Calculated properties

We ran DD-PBE0 on HSE06 geometries on substitutional Mn on the Ga site in β-gallium oxide (space group C2/m, No. 12) (charge 0, spin 2, on the Ga site with 6 O at a mean 2.00 Å, about C1 symmetry, nucleus: Ga with 4 O at 1.83 to 1.87 Å, 3.28 Å from the atom with the most spin, mean of 2 alike) (remark: the isotropic part lacks core polarization) and found that its A_iso(⁶⁹Ga) is 6.43 MHz and its dipolar hyperfine coupling T(⁶⁹Ga) (A∥ = A_iso + 2T) is 0.71 MHz.

We ran DD-PBE0 on HSE06 geometries on substitutional Si on the Ga site paired with the F interstitial in InGaZnO4 (IGZO) (space group P2/m, No. 10) (Ga and Zn ordered in rows, charge +1, spin 1/2, about C1 symmetry, nucleus: Ga with 5 O at 1.87 to 2.13 Å, 3.58 Å from the atom with the most spin) (remark: a lower, rearranged state exists; the isotropic part lacks core polarization) and found that its A_iso(⁶⁹Ga) is -28.8 MHz and its dipolar hyperfine coupling T(⁶⁹Ga) (A∥ = A_iso + 2T) is 3.25 MHz.